InI2 [#52], (001) facet, slab thickness = 11.0 Å
functional: r²SCAN+SOC
remark: doubtful: it includes the strain energy of another functional's geometry
γ_surf: 0.04 J/m^2